Simulation summary

* trigonal HfNb3Fe8 in P3m1: r2SCAN meta-GGA distance between nearest iron atoms 2.43 Å, minimum Nb–Fe interatomic distance 2.79 Å, minimum Hf–Fe interatomic distance 2.87 Å
* tetragonal Ac2Au4ZnSi3 in P-4m2: r2SCAN meta-GGA R at λ = 450 nm 50 %, R at λ = 550 nm 48 %, R at λ = 633 nm 46 %, R at λ = 650 nm 46 %
* tetragonal Y2PdZn in P4/mmm: r2SCAN meta-GGA colour parameter L* 71, redness (a*) 2, CIELAB b* (+ yellow, − blue) 8, CIE 1976 a,b chroma 8
* orthorhombic La6Ag2Al in Immm: r2SCAN meta-GGA 5d-projected local density of states at the Fermi level per eV per lanthanum atom 1.34, 4f-projected local density of states at the Fermi level per eV per lanthanum atom 0.13, 4d-projected local density of states at the Fermi level per eV per silver atom 0.068, 3p-projected local density of states at the Fermi level per eV per aluminum atom 0.46
* YAuSnTe3 in P21/m: r²SCAN+rVV10 energy above hull (E_hull) 74 meV/atom, atomization energy per atom 3.93 eV per atom, density ρ 7.29 g/cc, ΔEf with SOC -0.725 eV per atom
* monoclinic BaAu2In5 in C2/m: r2SCAN meta-GGA compression modulus 55 GPa
* trigonal AlSiSe3 in P-31m: r²SCAN+rVV10 EFG Vzz (Al) -0.22 ×10²¹ V/m², (Vxx − Vyy)/Vzz at the Al site 0.00, Al quadrupolar coupling constant CQ (absolute value) 0.785 MHz, highest nuclear quadrupole resonance frequency of aluminum 0.236 MHz, EFG Vzz (Si) -4.01 ×10²¹ V/m², (Vxx − Vyy)/Vzz at the Si site 0.00
* CaPt2Si in Pnma: r2SCAN meta-GGA density of electronic states at εF 0.31 per eV per atom
* tetragonal RuRhPt6 in P4/mmm: r2SCAN meta-GGA distance between nearest platinum atoms 2.75 Å, minimum Ru–Pt interatomic distance 2.75 Å, minimum Rh–Pt interatomic distance 2.77 Å
* monoclinic Ba3Mg2Bi2Sb2 in C2/m: r²SCAN+rVV10 average volume per atom 36.0 Å^3/atom
* Fe5Rh in C2/m: r2SCAN meta-GGA average volume per atom 12.3 Å^3/atom
* trigonal Li6CeU2N6 in P-3: HSE06 hybrid DFT calculated band-gap energy 0.44 eV
* trigonal SrGaAtO6 in P-31c: r2SCAN meta-GGA Ga 4s orbital occupancy per atom 0.5, band center ε_4s − E_VBM of occupied Ga states -5.06 eV, Ga 4p orbital occupancy per atom 0.7, band center ε_4p − E_VBM of occupied Ga states -3.09 eV, At 6p orbital occupancy per atom 1.5, band center ε_6p − E_VBM of occupied At states -4.93 eV
* tetragonal Ca2TaPt3Si4 in P-4m2: r2SCAN meta-GGA density of electronic states at εF 0.39 per eV per atom
* cubic Mg3Zr3N in Fd-3m: r2SCAN meta-GGA 4d-projected local density of states at the Fermi level per eV per zirconium atom 1.11, 2p-projected local density of states at the Fermi level per eV per nitrogen atom 0.084
* triclinic C10H7Fe2NO7Se2 in P-1: r²SCAN+rVV10 energy above hull (E_hull) 276 meV/atom, atomization energy per atom 5.07 eV per atom, density ρ 2.37 g/cc